Simulation summary

According to r2SCAN-D4//ωB97X-D3(BJ), the Cl-loss channel forming RuBr⁻ in DEA to gaseous RuClBr (remark: not checked against measurements) has a thermodynamic threshold energy at 0 K of 2.62 eV.
At the HSE06 on r2SCAN geometries level, a Zn atom (neighbours O at 1.96, 1.96 and 1.98 Å; H at 1.65 Å; nearest metal Ga at 3.03 Å; 1.65 Å from the defect) at an O vacancy holding one H (charge -1; as H on metal; the missing O was bonded to 1 In, 1 Ga and 1 Zn; nearest metals Ga at 1.4 Å, In at 1.8 Å, Zn at 2.2 Å, In at 3.2 Å and Zn at 3.3 Å) in amorphous indium gallium zinc oxide with an atomic ratio of In:Ga:Zn = 4:2:3 (remark: such values missed their lab check; a learned potential made the glass; it may ionize in a larger cell; metals trap two of the electrons, and in HSE06 such forms are almost never as stable as charge +1) shows an electric quadrupole interaction constant C_Q(⁶⁷Zn) of 17.1 MHz and an electric-field-gradient (EFG) asymmetry η of 0.55.
At the r2SCAN on r2SCAN+rVV10 geometries level, a surface Ru atom (bonded to H and 9 Ru, and to C of the adsorbate; 0.2 Å above the adsorbate-free surface's top heavy atom) beside the adsorbed product of the step C5H5* → C5H4* + H* (earlier: Cp is adsorbed alone) on uncovered (0001) face of ruthenium (θ = 0.99 nm⁻²) (remark: the product may have lower forms) shows a ground-state Bader charge of Ru of 0.17 e and a Ru Bader charge (core-hole state, incl. hole charge) of -0.14 e.
At the r2SCAN (VASP) level, interstitial H at the triple Shockley stacking fault (5,3) on (0001) in SiC (P63mc) (4H polytype, Zhdanov numbers counted towards the Si face, charge +1, relative to its lowest site in the bulk on the polar fault's lower-energy side) (remark: not checked against measurements; a relaxation didn't converge; uncertain by about 0.01 eV from the potential step across the fault) shows an E_site (14.3 Å from the fault midplane toward the anion face, neighbors: 1 C) of 0.005 eV, a defect site energy at a distance of 14.5 Å from the central plane of the fault in the cation-face direction (coordination: 1 C) of 0.446 eV and an E_site (14.7 Å from the fault midplane toward the anion face, neighbors: 1 C) of 0.031 eV.
According to r2SCAN+rVV10, an isolated Ag atom on suspended defect-free graphene, strained 6% biaxially in tension (relaxed adsorption geometry) (remark: the spin state depends on the k-mesh) has a Hirshfeld magnetic moment of Ag of 0.72 μB and a net spin moment of 0.99 μB.
According to ωB97X-D3(BJ), gaseous AlMePh (name: methyl(phenyl)aluminium) has a Hirshfeld atomic charge of Al of 0.37 e, a Hirshfeld charge of the methyl ligand of -0.18 e, a Hirshfeld charge on the phenyl ligand of -0.19 e, a Hirshfeld Nα − Nβ for the Al atom of 0.79, a sum of Hirshfeld atomic spin populations over the methyl ligand of 0.10 and a Hirshfeld spin population on the phenyl ligand of 0.10.
According to r2SCAN-D4//ωB97X-D3(BJ), the gas-phase ion-pair formation e⁻ + dmp → (CH3)2NCH2CHCH2⁺ + H⁻ + e⁻ (parent molecule: 3-dimethylaminopropyl radical) (remark: not checked against measurements) has a thermodynamic threshold energy at 0 K of 8.30 eV.
At the B3LYP-D4/C-PCM level, the attack of HF2⁻(aq) that breaks the Zr–O bond of Zr(OH)3-OSi(OH)3 (a cluster representing zirconium silicate) (3 additional explicit H₂O, etchant at 1 mol L⁻¹, path starting with binding of the new group at the metal center) (remark: this method missed its lab check; the metal has fewer neighbors than in many solids, so may react far more easily than its film; the metal may hold too few waters; ωB97M-V's barriers on metals are below measured ones; forms with a further bridge, which can be much lower, were left out) shows a free-energy increase ΔG at 25 °C between the two states identified by ωB97M-V as setting the barrier of 54.4 kJ/mol.